| Crystal | Space group | Method | Calculated energy band gap [eV] |
|---|---|---|---|
| Ga1 Ge1 Sc1 Se4 | I4̄m2 | PBE | 0.00 |